Calculated properties

Crystal & Symmetry & System & Functional & Computed bandgap [eV] & measured \\
\hline
Ba4Ge3O10 & I4/mmm & +1.5% uniaxial strain along [110] & LC-ωPBE & 7.48 & - \\
InAl$_{2}$PAs$_{2}$ & I$\bar{4}$m2 & under uniaxial strain of -1% in the [110] direction & r²SCAN & 1.62 & - \\
SrNiAuCd & R3m & (11$\bar{2}$0)-plane biaxial strain: +1.5% & TASK & 0.00 & - \\
SrAlAuS$_{3}$ & Cmcm & - & GGA-PBEsol & 1.31 & - \\
TlO & I4/mmm & - & r²SCAN & 0.00 & - \\
GaBP$_{2}$ & P$\bar{4}$m2 & under uniaxial strain of +1.6% in the [100] direction & LDA & 0.15 & - \\
LiTaRuSi & F$\bar{4}$3m & - & DD-r²SCANH & 0.95 & - \\
Cu2SnCl6 & R3 & +3% biaxial strain in the (0001) plane, other dimensions held & RS-DDH & 2.54 & - \\
Ca$_{2}$CdIBr$_{5}$ & Cm & - & r²SCAN+D3(BJ) & 3.24 & - \\
hexagonal sodium antimonide & P6$_{3}$/mmc & - & HSE & 1.00 & band gap 1.1 eV (hexagonal, n-type photocathode) \\
CaCuAl & P$\bar{6}$m2 & - & r²SCAN & 0.00 & - \\
VCu$_{3}$ & P4/mmm & - & HSE & 0.00 & - \\